DFT results

orthorhombic C14H8Br2O2 (space group P21212, #18) | r²SCAN+rVV10 | electron band mass: 7.30 m_e
KNpO3 (space group Pnma) | r2SCAN | electron band mass: 3.00 m_e
rhombohedral RbTlB2H8 (space group R-3m, #166) | r2SCAN | electron band mass: 1.10 m_e
rhombohedral V6BaK4O18 (space group R3c, #161) | r2SCAN | electron band mass: 18.00 m_e
monoclinic FeNa2AtO6 (space group P21/c, #14) | r²SCAN+U | electron band mass: 0.69 m_e
monoclinic CoCuNa2F6 (space group P21/c, #14) | r²SCAN+U | electron band mass: 7.40 m_e
hexagonal PuRb2Cl6 (space group P63mc, #186) | r²SCAN+rVV10 | electron band mass: 37.00 m_e
triclinic NpHgCl3 (space group P-1, #2) | r²SCAN+rVV10 | electron band mass: 25.00 m_e